Calculated properties

At the RPBE//rev-vdW-DF2 level, the reaction NH2N* → NH2* + N* on Mo(321) shows an Ea from the adsorbed reactant of 0.62 eV.

According to r2SCAN+rVV10, a shorted capacitor of wurtzite Al0.67Sc0.33N (0001) on Ti-ended TiN(111) and under Al(111) (8 cation planes thick, ordered alloy with zigzag chains of the rarer cation, rock-salt TiN and fcc Al strained to fit the film, abrupt single-domain model, polarized away from the top interface, planes counted from the interface that the polarization points away from) (remark: not checked against measurements; the bottom electrode is strained by up to 5.6%; an electrode reconstructed) has a layer-averaged cation Bader charge (cation layer 1) of 2.22 e, a layer-averaged cation Bader charge (cation layer 2) of 2.23 e, a layer-averaged cation Bader charge (cation layer 3) of 2.22 e, a layer-averaged cation Bader charge (cation layer 4) of 2.23 e, a layer-averaged cation Bader charge (cation layer 5) of 2.23 e and a layer-averaged cation Bader charge (cation layer 6) of 2.23 e.

According to r2SCAN+rVV10, the reaction Y-O + HF → Y-F + H-O of one molecule with one Y-O bond in amorphous Y2Si2O7 (at one 2.22 Å bond picked as typical, with the attacked Y bonded to 7 O, and the leaving O to 1 Si and 2 Y at angles of 100° and 131° to the bond) (remark: this method missed its lab check on reaction energies; a learned potential made the glass; other bonds change too; the search is unsure in glasses with a metal; the molecule falls apart with no barrier; the attacked bond doesn't fully break) has a reaction free energy (25 °C, 1 bar of each gas) of -0.08 eV, a reaction free energy (400 °C, 1 bar of each gas) of 0.52 eV and a reaction free energy (900 °C, 1 bar of each gas) of 1.30 eV.

According to r2SCAN-D4//ωB97X-D3(BJ), the gas-phase dissociative ionization e⁻ + Cu(nacnac)(PH3) → Cu(nacnac) + PH3⁺ + 2 e⁻ (nacnac: N,N'-dimethyl-2,4-pentanediiminato) (remark: not checked against measurements) has a thermochemical onset at 0 K of 11.01 eV.

At the rev-vdW-DF2 level, the reaction Zr(N(CH3)2)(Cp)* → Zr(N(CH3)2)* + (Cp)* on Si-terminated ZrSi2(021) (axes c < a < b) (remark: the barrier may be too low, as DFT didn't follow the whole path; a much lower path may exist) shows a breaking Zr-C bond distance at the TS of 3.68 angstrom, a ν‡ (magnitude of the imaginary frequency, fixed slab) of 52 cm^-1, a Bader charge on the adsorbate in the transition state (net) of 0.60 e and a ZPE(TS) − ZPE(reactant state) of -0.09 eV.

At the ωB97M-V/SMD//B3LYP-D4 with no outer waters level, [Ce(OH)2(H2O)5]⁺(aq) (distorted capped trigonal prismatic, doublet) shows an IAO charge on Ce of 1.39 e, a mean q_IAO per H₂O ligand of 0.14 e, an average net charge per OH⁻ ligand from IAO population analysis of -0.54 e, a maximum hydrogen IAO charge of 0.427 e and a Ce spin population of 1.01.

According to rev-vdW-DF2, CO2 adsorbed on the Rh (111) facet (remark: this method missed its lab check on binding energies) has a free energy of adsorption with harmonic vibrational contributions at 200 °C and 10 Pa of 0.77 eV, a free energy of adsorption with harmonic vibrational contributions at 300 °C and 10 Pa of 0.96 eV and a free energy of adsorption with harmonic vibrational contributions at 400 °C and 10 Pa of 1.14 eV.

At the HSE06//r2SCAN+rVV10 level, a rearranged configuration of F-bearing a-Al2O3 after HF adsorption at 1.8 molecules/nm² (1.11 nm^2 surface supercell) (remark: a rebuilt layer, which a real surface needn't reach; one patch of a glass that a learned potential made) shows a vacuum level offset between the modified and unmodified surfaces (modified minus unmodified), referenced to the bulk-like region of the slab of -0.34 eV.

At the r2SCAN+rVV10 level, (La, Li) co-doped rutile TiO2 (2 Ti-site La and 2 interstitial Li in 8 f.u.) (lowest arrangement found, stress-free, space group Ima2) (remark: not checked against measurements) shows a fractional contribution of oxygen to the valence band edge of 0.98, a normalised weight w_Ti at the conduction band edge of 0.93 and a normalised weight w_O at the conduction band edge of 0.05.

At the PBEsol + Boltzmann transport with a constant mean free path level, Chevrel phase InMo6Se8 (r2SCAN-optimized geometry) (remark: the same calculation in r2SCAN missed its lab check) shows an apparent carrier concentration from the magnitude of the mean Hall coefficient at 295 K of 1.96 ×10²² cm⁻³ and a μH/λ at 295 K (mean free path λ in nm) of 0.750 cm²/Vs.

At the r2SCAN level, an O vacancy with added 2 F near the interface of amorphous SiO2 on amorphous InGaZnO4 (model 2) (distance from interface 1 into the amorphous InGaZnO4: 3.2 Å) (remark: one site in one model; shallow levels aren't counted; includes a wider rearrangement of the stack) shows a charge state stable throughout the band gap of amorphous InGaZnO4 of 0.00 e.

At the PBE0-D3(BJ)//ωB97X-D3(BJ) level, the gas-phase ion-pair formation e⁻ + SH(NEt2) → S(NEt2)⁺ + H⁻ + e⁻ (remark: not checked against measurements) shows a thermochemical onset at 0 K of 9.70 eV.